Crystal, Symmetry, Case, lab value, Theory, Result
IrRh₅As₃, "Imm2, no. 44", -, -, r2SCAN, D_calc 11.15 g/cm^3; energy relative to competing phases 38 meV/atom; cohesion energy 5.22 eV atom⁻¹; DOS at EF 0.31 per eV per atom
Sc2Te3, Fddd, -, "Sc2Te3 (phase not stated): density 5.29 g/cm³, cohesive energy 4.38 eV per atom (heats of formation)", r2SCAN+rVV10, D_calc 5.29 g/cm^3; energy relative to competing phases -51 meV/atom; cohesion energy 4.63 eV atom⁻¹
SrCa(SO4)2, Amm2, -, -, r2SCAN+rVV10, D_calc 3.30 g/cm^3; energy relative to competing phases 23 meV/atom; cohesion energy 5.20 eV atom⁻¹
Ga₂BeO₄, "Fd-3m, no. 227", -, -, r2SCAN, volume 9.0 Å3/atom
NiMn, "P2₁/m, no. 11", -, -, r2SCAN, elastic shear modulus 74 GPa; Young's modulus E 191 GPa
FeMn₄BaGeP₂, "P4/mmm, no. 123", -, -, r2SCAN, D_calc 5.73 g/cm^3; energy relative to competing phases 78 meV/atom; cohesion energy 3.93 eV atom⁻¹; DOS at EF 0.48 per eV per atom
Cs6TlPb5Br18, P-1, (010) surface, -, r2SCAN+rVV10, surface energy 0.29 J m⁻²
barium ruthenate (BaRuO₃), "P6₃/mmc, no. 194", -, -, r2SCAN, calculated bandgap 0.18 eV
ZrHgO₃, "R-3c, no. 167", -, -, r2SCAN, compression modulus 181 GPa
iron(III) antimonate (FeSbO₄), "I4₁md, no. 109", -, -, HSE06, maximum local magnetic moment 4.04 μ_B; Js 0.00 T; magnetic energy difference ΔE = E_other − EFM (lowest-energy other order) -94 meV per magnetic atom
InMg₂LiO₄, "Cmmm, no. 65", -, -, r2SCAN+rVV10, formation energy -2.47 eV atom⁻¹
Sn₂Ca₃O₇, "Cmc2₁, no. 36", -, -, r2SCAN+rVV10, formation energy -2.68 eV atom⁻¹